Computed values

1. the gas-phase dissociative ionization e⁻ + ZrH(vinyl)3 → Zr(vinyl)3⁺ (rearranged) + H + 2 e⁻: CCSD(T)//ωB97X-D3(BJ) (remark: not checked against measurements) thermodynamic threshold (T = 0 K) 8.88 eV
2. O interstitial near the amorphous HfO₂/monolayer WS₂ interface, 0.1 Å into the monolayer WS2 from interface 1, bonded to 1 S at charge 0, bonded to 1 H + 1 Hf at charge -2: HSE06+D3(BJ) (remark: one site in one model; the defect moves or rebonds away from this site; this method missed its lab check; includes rebonding) mass-weighted distortion ΔQ (0/-2) 10.5 amu^½ Å
3. In-Ga-Zn oxide (amorphous, 2:3:1 metal atomic ratio), O atom (bonded to 4 In; 3.73 Å from the defect) at an O vacancy (charge +2; the missing O was bonded to 2 In, 1 Ga and 1 Zn; nearest metals In at 2.3 Å, In at 2.6 Å, Zn at 2.7 Å, Ga at 2.7 Å and In at 3.4 Å): r²SCAN (remark: not checked against measurements; a learned potential made the glass; without the cell's charged background, about 0.2 eV higher per unit of positive charge; with the core hole its sign may differ) initial-state O 1s binding energy relative to the average for oxygen in the defect-free film -0.10 eV, initial-state chemical shift of the O 1s XPS binding energy from the same atom's defect-free value -0.16 eV
4. wurtzite AlN, V_N-B_Al associate, M_tot = 1 μ_B at q = 0, M_tot = 0 μ_B at q = -1: r²SCAN total mass-weighted distortion ΔQ (0/-1) 4.55 amu^½ Å, maximum atomic displacement between charge states 0 and -1 0.96 Å